With r2SCAN, we obtain for a neutral interstitial hydrogen atom in RhCu7 (Fm-3m) (supercell size: 32 atoms) a DOS within ~0.4 eV of EF of 0.403 states/eV per atom.
Calculations on NbNi5 (F-43m) with r2SCAN yield a formation energy of -0.2 eV atom⁻¹.
Calculations on the (010) surface of KHO (P21/c) (5.9 Å film) with r²SCAN+rVV10 yield an ionisation energy of 4.0 eV.
With r2SCAN, we obtain for a (110) slab of MnNi2Zn (Fm-3m) (film 6.0 angstroms in thickness) an avg. NN distance rNN of 2.440 Å, a film thickness (nucleus to nucleus) of 4.175 Å and a minimum atomic pair distance r_min of 2.378 Å.